Computed values

fcc gold, Ta-vacancy complex (Ta_Au–V_Au), lowest-energy state along the hop path by RPBE (remark: the same calculation in PBEsol missed its lab check) -> lowest principal value of the elastic dipole (positive if it expands the crystal) -6.2 eV, middle principal value of the elastic dipole (positive if it expands the crystal) -5.6 eV, highest principal value of the elastic dipole (positive if it expands the crystal) -5.6 eV
hydroxylated α-Al2O3(0001), with 15.3 bridging OH per nm², reaction O-TiCl3* + H2O → O-TiCl2(OH)* + HCl (co-reactant's ligand exchange; following O-H* + TiCl4 → O-TiCl3* + HCl; the grafted Ti is bonded to one O and two OH of the surface), 1.37 nm² cell by r2SCAN+rVV10 (remark: not checked against measurements) -> adsorption energy before reaction (negative if bound) -0.80 eV, reaction energy (from the separated reactants to the separated products) 0.22 eV, reaction energy (from the separated reactants to the adsorbed products, before desorption) -0.39 eV, desorption energy of the gaseous product 0.61 eV
Si0.5Ge0.5(100)-2×1 with one Cl saturating the dangling bond of each dimer atom, etch step (*Ge)GeCl3 + H(g) → *Ge• + GeHCl3(g) (H• breaking the last Ge-Ge back bond; once the site has reacted with 2 Cl2), at a site with one Ge that starts bonded to Cl at 2.17, Cl at 2.17, Cl at 2.19 and Ge at 2.57 Å, whose 2.57 Å bond breaks, 1.22 nm² cell by HSE06-D3(BJ)//r2SCAN+rVV10 (remark: includes the strain of a crowded layer; its k-points omit Γ, so the gap may be too wide; may include the relief of strain in an etched pit; one random arrangement of the alloy) -> computed gap of the thin slab with its surface states (after the step, with any gaseous product gone) 1.14 eV, highest occupied level of the slab (after the step, with any gaseous product gone, relative to vacuum) -6.05 eV, lowest unoccupied level of the slab (after the step, with any gaseous product gone, relative to vacuum) -4.91 eV
near-interface V_O–H defect in the o-Hf0.5Zr0.5O2(100)/a-SiO2 stack, depth into orthorhombic Hf0.5Zr0.5O2 from interface 2: 0.3 Å by r²SCAN (remark: one site in one model; the passivant doesn't stay bonded at the defect; includes a wider rearrangement of the stack; its depth differs with its charge; not checked against measurements) -> binding energy (positive if bound) relative to a free H atom (Fermi level at the CBM of orthorhombic Hf0.5Zr0.5O2) 1.68 eV
a-InZnO (In:Zn = 1:1), In atom (bonded to 5 O and 1 H; to 6 O without the defect; 2.01 Å from the defect) at an O vacancy holding two H (charge +2; as one H on metal and a hydroxyl; the missing O was bonded to 2 In and 2 Zn; nearest metals Zn at 1.9 Å, In at 2.1 Å, Zn at 2.6 Å, In at 3.0 Å and In at 3.6 Å) by LAK on r2SCAN geometries (remark: such values missed their lab check, which had only other elements; a learned potential made the glass) -> quadrupole coupling C_Q of ¹¹⁵In -148 MHz
Pt(CH3)Cl(CO)2 + Al(CH3)3 → Pt(CH3)2(CO)2 + Al(CH3)2Cl (gas-phase ligand exchange) by ωB97X-D3(BJ) -> Pt-C distance (new bond in the first product) 2.09 Å, Pt-C Mayer bond order (new bond in the first product) 0.88, Hirshfeld charge on the Pt in the first product 0.27 e, Al-Cl distance (new bond in the second product) 2.11 Å, Al-Cl Mayer bond order (new bond in the second product) 1.14, Hirshfeld charge on the Al in the second product 0.58 e
SiHCl2F + HF → SiHClF2 + HCl (gas-phase protonolysis) by transition-state theory with Eckart tunneling on PW6B95-D3(BJ)//ωB97X-D3(BJ) (remark: the same calculation in ωB97M-V missed its lab check on rates) -> log10 of the rate constant in cm³ molecule⁻¹ s⁻¹ (100 °C, high-pressure limit) -27.6, log10 of the rate constant in cm³ molecule⁻¹ s⁻¹ (200 °C, high-pressure limit) -24.5, log10 of the rate constant in cm³ molecule⁻¹ s⁻¹ (300 °C, high-pressure limit) -22.5, log10 of the rate constant in cm³ molecule⁻¹ s⁻¹ (400 °C, high-pressure limit) -21.1
H elimination step Mo(N(CH3)2)4(ad) → Mo(CH3NCH2)(N(CH3)2)3(ad) + H(ad) on Si-modified Mo(321) (5.4 Si adatoms/nm²), slab cell with a surface area of 1.67 nm² by rev-vdW-DF2 (remark: this method missed its lab check on clean surfaces' barriers) -> activation barrier from the adsorbed reactant 0.60 eV, energy of the transition state relative to the gas-phase reactant -0.68 eV